Σ3 (111)[1-10] symmetric tilt grain boundary in fluorite CoSi2, pulled along its normal at 0 K with the lateral lattice held, 30-site bicrystal 3.8 Å across at its narrowest with boundaries 15 Å apart; r2SCAN (remark: not checked against measurements; a lower structure of the boundary may exist; the cell has a further fault beside this boundary; the perfect crystal has a lower magnetic state at its highest stress); change in the ideal tensile strength from the perfect crystal's (that being pulled the same way in its smallest cell) -27.8 %